With r2SCAN+U, we obtain for MgNiZrO4 in P2, #3 a calculated direct band gap of 3.65 eV.
With r2SCAN+rVV10, we obtain for BiSnGeO5 in P1 a ΔHf of -1.67 eV atom⁻¹.
With HSE06+D3, we obtain for C20H18O2N4 in P-1 a volume of 9.8 Å³/atom.
Calculations on MgPd2 in Pnma, #62 with linear response in r2SCAN yield an e-ph coupling parameter λ from the r²SCAN meta-GGA of 0.090.
Calculations on ZnPtCrO3 in P1, #1 with r2SCAN+U yield a calculated bandgap energy of 0.00 eV.
Calculations on Zr2PtSb4 in P21/m with r2SCAN+rVV10 yield a ρ of 9.00 g cm⁻³, a decomposition energy ΔEd (compound minus competing phases) of 72 meV per atom, an atomisation energy per atom of 4.86 eV atom⁻¹ and a density of states at the Fermi energy of 0.31 per eV per atom.
With r2SCAN+rVV10, we obtain for FeGeS2 in P-1 a ΔHf of -0.30 eV atom⁻¹.
Calculations on KMgSb in P4/nmm, #129 with DD-r2SCANH with spin-orbit coupling yield a calculated bandgap energy of 2.19 eV.
Calculations on Ti2AuZnSb3 in P21/m with r2SCAN+rVV10 yield a calculated bandgap energy of 0.00 eV.
Calculations on Ba5Sb4 in Cmce, #64 with r2SCAN+rVV10 yield a calculated direct band gap of 0.81 eV.
Calculations on CsFeO2 in P21/c, #14 with r2SCAN+U yield a ΔHf of -1.71 eV atom⁻¹.
Calculations on Cu2MnSnO4 in P2/m, #10 (start: HSE06) with spin-polarised G₀W₀@HSE06 yield an E(lowest unoccupied d) − E_CBM (G₀W₀/HSE06) of 3.87 eV.
Calculations on Cu2NiCl6 in C2/m, #12 with r2SCAN+U yield a largest atom-resolved magnetic moment of 1.66 μ_B, a magnetic polarization J of 0.00 T and a ferromagnetic stabilization energy relative to the lowest competing magnetic order of -20 meV per magnetic atom.
Calculations on Mn5NiSi6 in P21/m with DFT (r2SCAN) yield a volume of 12.8 Å³/atom.
Calculations on Ag2ZnRuO4 in C2/c, #15 with DFT (r2SCAN) yield a ΔHf of -0.91 eV atom⁻¹.
Calculations on Mo5O14Cl2 in P21, #4 with r2SCAN+rVV10 yield a volume of 14.9 Å³/atom.
With r2SCAN+rVV10, we obtain for YZrAsS5 in P212121, #19 a calculated direct band gap of 1.59 eV.
Calculations on LiZr2S3 in P63/mmc, #194 with DFT (r2SCAN) yield a ΔHf of -1.74 eV atom⁻¹.
With DFT (r2SCAN), we obtain for Ir2O3F in P-1, #2 (remark: the magnetic order is undecided) a total magnetic moment per atom of 0.03 μ_B/atom.
With DFT (r2SCAN), we obtain for K3MnO3 in P21/c, #14 a shear modulus G of 19 GPa and a modulus of elasticity of 50 GPa.
With PBEsol+DMFT at 300 K with a fixed double counting, we obtain for Nb4VN6 in P-6c2, #188 (double counting: fixed, bands: pbesol, kelvin: 300) a percentage of magnetic-ion-derived states at the poorer edge of the DMFT gap Eg, reported as 0 if Eg is zero or set by a wide band of 0.00 %.
Calculations on Fe2NbSb in P3m1 with r2SCAN+rVV10 yield a volume of 15.8 Å³/atom.
With DFT (r2SCAN), we obtain for Ru5B2 in P63/mmc, #194 a volume of 11.6 Å³/atom.
With DFT (r2SCAN), we obtain for Zr4V3CrAs4 in Pm a largest atom-resolved magnetic moment of 2.79 μ_B, a magnetic polarization J of 0.05 T and a magnitude of the spin polarisation of the Fermi-level density of states of 28 %.
With r2SCAN+rVV10, we obtain for Sn(OH)Br in P-421c, #114 a calculated bandgap energy of 2.93 eV.
Calculations on the (111) surface of YPtAuZn in F-43m, #216 with r2SCAN+rVV10 yield a specific surface energy of 1.27 J m⁻².
Calculations on PaMnCoSi2 in P4/nmm with DFT (r2SCAN) yield a largest atom-resolved magnetic moment of 2.24 μ_B, a magnetic polarization J of 0.46 T, a magnitude of the spin polarisation of the Fermi-level density of states of 21 % and a ferromagnetic stabilization energy relative to the lowest competing magnetic order of 78 meV per magnetic atom.
With r2SCAN+rVV10, we obtain for GeAs2Se5 in P4/mmm, #123 a total magnetic moment per atom of 0.00 μ_B/atom.
With hybrid DFT (HSE06), we obtain for Mg2V3S5 in P-6m2, #187 a calculated direct band gap of 2.89 eV.
Calculations on 2H-NbS2 in P63/mmc, #194 with DFT (r2SCAN) yield a largest atom-resolved magnetic moment of 0.44 μ_B, a magnetic polarization J of 0.00 T and a ferromagnetic stabilization energy relative to the lowest competing magnetic order of -6.2 meV per magnetic atom.
Calculations on TaOsC in P3, #143 with DFT (r2SCAN) yield a ρ of 17.44 g cm⁻³, a decomposition energy ΔEd (compound minus competing phases) of 44 meV per atom, an atomisation energy per atom of 8.31 eV atom⁻¹ and a density of states at the Fermi energy of 0.41 per eV per atom.
With DFT (r2SCAN), we obtain for Ti2Ga2N in Cm, #8 a ρ of 6.14 g cm⁻³, a decomposition energy ΔEd (compound minus competing phases) of 45 meV per atom, an atomisation energy per atom of 5.01 eV atom⁻¹ and a density of states at the Fermi energy of 0.36 per eV per atom.